DFT results

According to r2SCAN ΔSCF on r2SCAN+rVV10 geometries, a Cl atom (bonded to Sn; accepting an H bond from O; one of 2 alike) of intact adsorbed SnCl2 on α-cristobalite SiO₂ (101) with silanol number α_OH = 4.9 nm⁻² (single silanols) (surface coverage 0.61 nm⁻²) (remark: not checked against measurements) has a Cl 2p3/2 core-electron binding energy shift (ΔCEBE) relative to Cl bound to Sn in an isolated SnCl₂ molecule of -0.78 eV, an initial-state component of the Cl 2p3/2 binding energy shift with respect to Cl bound to Sn in gaseous SnCl₂ of -0.12 eV and a Cl 2p3/2 BE shift due to final-state effects, referenced to Cl bound to Sn in SnCl₂ vapor of -0.66 eV.
According to r2SCAN ΔSCF on r2SCAN+rVV10 geometries, a Cl atom (bonded to Mo, and to Rh of the surface; one of 2 alike) of intact adsorbed MoOCl4 on adsorbate-free Rh(111) (surface coverage 1.01 nm⁻²) (remark: not checked against measurements; at best metastable, as a reacted form is lower) has a Cl 2p3/2 BE shift (after adding the work function of the surface without adsorbates, reference: Cl attached to Mo in MoOCl₄ vapor) of -2.43 eV, a Cl 2p3/2 BE shift, initial-state part (adsorbate-free surface WF added, reference: Cl bonded to Mo in gas-phase MoOCl₄) of -0.04 eV and an electronic relaxation part of the work-function-corrected chlorine 2p3/2 XPS shift vs. Cl attached to Mo in MoOCl₄ vapour (Φ of the adsorbate-free surface added) of -2.39 eV.
According to PBEsol ΔSCF on r2SCAN+rVV10 geometries, a Cl atom (bonded to Hf of the surface; accepting an H bond from N) of reacted Cl2 (split into Cl (on Hf) and Cl (on N)) on aminated monoclinic HfO2(001), with 3.8 bridging NH2 and 3.8 bridging OH per nm² (coverage 0.95 per nm²) (remark: not checked against measurements; the surface is metastable, as it has a lower form; other products may be lower) has a Cl 2p3/2 binding energy minus that of Cl bonded to Cl in gaseous Cl₂ of -5.66 eV.
At the r2SCAN ΔSCF on r2SCAN+rVV10 geometries level, a Cl atom (bonded to W, and to Ta of the surface; Cl-W 2.43 Å, Cl-surface Ta 2.41 Å; one of 2 alike) of intact adsorbed WCl5 on distorted, bare (100) slab of cubic TaN (surface coverage 0.65 nm⁻²) (remark: not checked against measurements; the thin slab distorts; the surface is metastable, as it has a lower form; the slab is probably too thin, so it may be 0.4 eV off) shows a Cl 2p3/2 BE shift (after adding the work function of the surface without adsorbates, reference: Cl attached to H in HCl vapor) of -4.65 eV, a Cl 2p3/2 BE shift, initial-state part (adsorbate-free surface WF added, reference: Cl bonded to H in gas-phase HCl) of -0.63 eV and an electronic relaxation part of the work-function-corrected chlorine 2p3/2 XPS shift vs. Cl attached to H in HCl vapour (Φ of the adsorbate-free surface added) of -4.02 eV.
At the PBEsol ΔSCF on r2SCAN+rVV10 geometries level, a Cl atom (bonded to B; accepting 2 H bonds from O; one of 3 alike) of intact adsorbed BCl3 on hydroxyl-terminated MgO(111) with 13.1 bridging OH groups per square nanometer (surface coverage 1.09 nm⁻²) (remark: not checked against measurements; a bond of the surface opens) shows a Cl 2p3/2 core-electron binding energy shift (ΔCEBE) relative to Cl bound to B in an isolated BCl₃ molecule of -5.08 eV.
According to PBEsol ΔSCF on r2SCAN+rVV10 geometries, a Cl atom (bonded to 3 F, and to O of the surface) of intact adsorbed ClF3 on bare (1̄11) surface of monoclinic ZrO₂ (surface coverage 0.75 nm⁻²) (remark: not checked against measurements; at best metastable, as a reacted form is lower; less sure, as electrons probably drifted into a level that the hole pulls down) has a chlorine 2p3/2 core-electron binding energy shift (ΔCEBE) from Cl bonded to 3 F in gaseous ClF₃ of -4.38 eV.
According to HSE06 ΔSCF on r2SCAN+rVV10 geometries, a Cl atom (in AlCl2; bonded to Al; one of 2 alike) of the adsorbed product of the step Si-H* + AlCl3 → Si-AlCl2* + HCl on (2×1)-reconstructed Si₀.₅Ge₀.₅(100) with each dimer atom capped by a single H (surface coverage 0.82 nm⁻²) (remark: not checked against measurements; one random arrangement of the alloy; the product may have lower forms) has a Cl 2p3/2 core-electron binding energy shift (ΔCEBE) relative to Cl bound to Al in an isolated AlCl₃ molecule of -2.26 eV.
According to PBEsol ΔSCF on r2SCAN+rVV10 geometries, a Cl atom (bonded to Mo) of intact adsorbed MoO2Cl2 on fluorinated wurtzite ZnO(101̄0) with 11.9 F per nm² (surface coverage 0.75 nm⁻²) (remark: not checked against measurements; the surface is metastable, as it has a lower form; partly dissociated, with a bond stretched by over 18%; at best metastable, as a reacted form is lower; a bond of the surface opens) has a Cl 2p3/2 core-electron binding energy shift (ΔCEBE) relative to Cl bound to Mo in an isolated MoO₂Cl₂ molecule of -1.58 eV.